First-principles data

| compound | space group | system | theory | work function [eV] |
|---|---|---|---|---|
| Sr6GeN2 | C2/m | (010) surface, 10.5 Å film | DFT (PBEsol) | 2.53 |